Simulation summary

Calculations on the reaction Ga(C2H5)2* → GaC2H5* + H* + C2H4(g) (β-hydride elimination; the group's β H atom goes to a surface Al atom that is three or more bonds from its site) at two bonded surface atoms (Al-H and As-Ga(C2H5)2) on otherwise uncovered (110) surface of AlAs (surface supercell of 1.36 nm²) with r2SCAN+rVV10 yield an interatomic distance of the newly created H-Al bond in the reaction product of 1.88 angstrom.